Calculated properties

| Compound | Case | Theory | Remark | Result |
|---|---|---|---|---|
| an O vacancy with 2 N in place of 2 O beside it near the interface of amorphous Al2O3 on amorphous InGaZnO4 | 0.4 Å into the amorphous Al2O3 from interface 2 | HSE06 | one site in one model; involves a charge at which two N have bonded as N2 or its anion; includes a wider rearrangement of the stack; an unsure charge correction; this method missed its lab check | transition level above valence band of amorphous InGaZnO4 (+6/+5) 1.97 eV; transition level above valence band of amorphous InGaZnO4 (+5/+3) 2.06 eV |
| substitutional iron (Fe_Ga) with additional hydrogen near the a-SiO2/a-InGaZnO4 heterointerface | 2.6 Å into the amorphous InGaZnO4 from interface 1 | HISS | one site in one model; a metastable level in HSE06; the glass itself may hold the carrier; includes a wider rearrangement of the stack; not checked against measurements | transition level above valence band of amorphous InGaZnO4 (+3/+2) 0.64 eV; transition level above valence band of amorphous InGaZnO4 (+2/+1) 0.71 eV |